Calculated properties

At the PBE level, B2 TiRu in Pm-3m (at 1.5 GPa) (remark: without LO-TO splitting) shows a highest Γ-point phonon frequency of 222 1/cm. At the HSE06@PBE level, Ba4Zr3PbO12 in Im-3m shows a calculated Eg (direct) of 4.333 eV. According to PET-OMAD-S+D3(BJ) (machine-learned potential), Cs2PbSnI6 in Pmc21 (+1.5% biaxial strain in the (001) plane) has a strain energy per atom of 1.227 meV atom⁻¹ and an average in-plane stress (σxx + σyy)/2 (tensile > 0) of 0.329 GPa. According to PBEsol, trigonal Au₃Ag₂Cu₂Al₂ in P3m1 (3 GPa) has an average volume per atom of 15 Å³/atom. According to PBE, gamma-CuBr in F-43m (-1% biaxial strain in the (111) plane) has a direction-averaged hole mass mh (harmonic mean) of 0.421 m_0 and a strain energy per atom of 1.434 meV atom⁻¹. When unstrained CuBr (F-43m) is measured, the hole mass is 1.4 m_e (weighted average). At the SevenNet-0 (machine-learned potential) level, monoclinic Cu₂Mn₂AsSb in P2₁/m (uniaxial [100] strain of -3%) shows an average volume per atom of 16 Å³/atom. According to r2SCAN, hexagonal LiPt₂Sn in P6₃/mmc ((0001) in-plane biaxial strain of +0.75%) (remark: doubtful) has an average DOS within approximately ±0.2 eV of the Fermi level of 0.360 states/eV per atom. At the rev-vdW-DF2 level, SnReS2Se2 in P3m1 shows an average volume per atom of 22 Å³/atom.